Computed values

Task: estimate the r²SCAN on HSE06 geometries result for the vacancy–hydrogen complex (Vac_O–H_i) in sinoite (Si2N2O) (charge -2, spin 1/2, about C1 symmetry, nucleus: H with 1 Si at 1.56 Å, part of the defect, 1.56 Å from the atom with the most spin).
Answer: ¹H isotropic hyperfine coupling constant -18.9 MHz, ¹H anisotropic hyperfine constant b (A∥ = a + 2b) -3.59 MHz and ∫(ρ↑ − ρ↓) dV over the atom's Voronoi cell 0.042 electrons

Q: What does HSE06 give for the aluminum–hydrogen complex (Al_Si–H_i) in β-Si3N4 (P63/m, #176) (charge -1, spin 1/2, about Cs symmetry, nucleus: H with 3 N at 2.37 to 2.51 Å, 1 Al at 2.59 Å and 1 Si at 2.71 Å, part of the defect and with the most spin) (remark: this charge is never the stable one)?
A: The ¹H isotropic hyperfine coupling constant is 1357 MHz, the ¹H anisotropic hyperfine constant b (A∥ = a + 2b) is 1.19 MHz, the ∫(ρ↑ − ρ↓) dV over the atom's Voronoi cell is 0.802 electrons and the N_s↑ − N_s↓ in the atom's PAW sphere is 0.363 electrons.

Task: estimate the HSE06 result for interstitial H in alpha-quartz GeO2 (P3121) (charge 0, spin 1/2, about C1 symmetry, nucleus: H with 1 O at 0.98 Å, part of the defect, 2.82 Å from the atom with the most spin) (remark: this charge is never the stable one).
Answer: ¹H isotropic hyperfine coupling constant 20.5 MHz, ¹H anisotropic hyperfine constant b (A∥ = a + 2b) 5.01 MHz, ∫(ρ↑ − ρ↓) dV over the atom's Voronoi cell 0.017 electrons, N_s↑ − N_s↓ in the atom's PAW sphere 0.005 electrons and net p-electron spin within the atom's projector augmented-wave sphere 0.001 electrons

Q: What does r²SCAN on HSE06 geometries give for the fluorine–hydrogen complex (F_O–H_i) in sapphire (Al2O3) (charge -1, spin 1/2, about C1 symmetry, nucleus: H with 1 Al at 1.58 Å, part of the defect, 2.17 Å from the atom with the most spin) (remark: this charge is never the stable one)?
A: The ¹H isotropic hyperfine coupling constant is 52.1 MHz, the ¹H anisotropic hyperfine constant b (A∥ = a + 2b) is 14.6 MHz and the ∫(ρ↑ − ρ↓) dV over the atom's Voronoi cell is 0.139 electrons.

Task: estimate the PBEsol on HSE06 geometries result for the silicon–hydrogen complex (Si_C–H_i) in 4H-SiC (4H polytype, charge 0, spin 1/2, on the hexagonal site of C, about Cs symmetry, nucleus: H with 2 Si at 1.66 to 1.84 Å, part of the defect and with the most spin) (remark: this charge is never the stable one).
Answer: ¹H isotropic hyperfine coupling constant 404 MHz, ¹H anisotropic hyperfine constant b (A∥ = a + 2b) 3.11 MHz and ∫(ρ↑ − ρ↓) dV over the atom's Voronoi cell 0.225 electrons

Q: What does PBEsol on HSE06 geometries give for the tin–hydrogen complex (Sn_Si–H_i) in α-quartz SiO2 (charge 0, spin 1/2, about C1 symmetry, nucleus: H with 1 O at 0.97 Å, part of the defect, 2.72 Å from the atom with the most spin)?
A: The ¹H isotropic hyperfine coupling constant is 0.31 MHz, the ¹H anisotropic hyperfine constant b (A∥ = a + 2b) is 1.56 MHz and the ∫(ρ↑ − ρ↓) dV over the atom's Voronoi cell is 0.002 electrons.

Q: What does HSE06 give for the carbon–hydrogen complex (C_N–H_i) in wurtzite AlN (P63mc, #186) (charge +1, spin 1/2, about Cs symmetry, nucleus: H with 1 C at 1.10 Å, part of the defect, 1.1 Å from the atom with the most spin)?
A: The ¹H isotropic hyperfine coupling constant is -36.9 MHz, the ¹H anisotropic hyperfine constant b (A∥ = a + 2b) is -15.2 MHz, the ∫(ρ↑ − ρ↓) dV over the atom's Voronoi cell is 0.057 electrons, the N_s↑ − N_s↓ in the atom's PAW sphere is -0.009 electrons and the net p-electron spin within the atom's projector augmented-wave sphere is 0.006 electrons.

Q: What does DD-PBE0 on HSE06 geometries give for the fluorine–hydrogen complex (F_O–H_i) in monoclinic HfO2 (P21/c, #14) (charge +1, spin 1/2, on the O site with 3 Hf at a mean 2.08 Å, about C1 symmetry, nucleus: H with 1 O at 0.98 Å and 1 Hf at 2.34 Å, part of the defect, 2.34 Å from the atom with the most spin) (remark: this charge is never the stable one)?
A: The ¹H isotropic hyperfine coupling constant is 6.18 MHz, the ¹H anisotropic hyperfine constant b (A∥ = a + 2b) is 2.08 MHz and the ∫(ρ↑ − ρ↓) dV over the atom's Voronoi cell is 0.011 electrons.

Task: estimate the PBEsol on HSE06 geometries result for the hydrogen–hydrogen complex (H_i–H_i) in m-ZrO2 (charge -1, spin 1/2, about C1 symmetry, nucleus: H with 2 Zr at 1.92 to 2.07 Å and 2 O at 2.17 Å, part of the defect, 3.63 Å from the atom with the most spin) (remark: this charge is never the stable one).
Answer: ¹H isotropic hyperfine coupling constant -1.50 MHz, ¹H anisotropic hyperfine constant b (A∥ = a + 2b) 0.79 MHz and ∫(ρ↑ − ρ↓) dV over the atom's Voronoi cell 0.003 electrons

Task: estimate the HSE06 result for the vacancy–hydrogen complex (Vac_B–H_i) in hexagonal BN (at the measured lattice, charge -1, spin 1/2, about C2v symmetry, nucleus: H with 1 N at 1.02 Å, part of the defect, 1.87 Å from the atom with the most spin).
Answer: ¹H isotropic hyperfine coupling constant 0.79 MHz, ¹H anisotropic hyperfine constant b (A∥ = a + 2b) -7.82 MHz, ∫(ρ↑ − ρ↓) dV over the atom's Voronoi cell 0.022 electrons and net p-electron spin within the atom's projector augmented-wave sphere -0.001 electrons

Task: estimate the PBEsol on HSE06 geometries result for hydrogen in an interstitial position (H_i) in cubic Y2O3 (Ia-3, #206) (charge 0, spin 1/2, about C3 symmetry, nucleus: H with 6 O at 2.43 to 2.51 Å and 4 Y at 2.44 to 2.48 Å, part of the defect and with the most spin) (remark: this charge is never the stable one).
Answer: ¹H isotropic hyperfine coupling constant 911 MHz, ¹H anisotropic hyperfine constant b (A∥ = a + 2b) 0.70 MHz and ∫(ρ↑ − ρ↓) dV over the atom's Voronoi cell 0.522 electrons

Task: estimate the HSE06 result for hydrogen in an interstitial position (H_i) in hexagonal La2O3 (P-3m1, #164) (charge 0, spin 1/2, about D3d symmetry, nucleus: H with 6 O at 2.47 Å and 6 La at 2.74 to 2.75 Å, part of the defect and with the most spin) (remark: this charge is never the stable one).
Answer: ¹H isotropic hyperfine coupling constant 1157 MHz, ¹H anisotropic hyperfine constant b (A∥ = a + 2b) 2.44 MHz, ∫(ρ↑ − ρ↓) dV over the atom's Voronoi cell 0.654 electrons and N_s↑ − N_s↓ in the atom's PAW sphere 0.310 electrons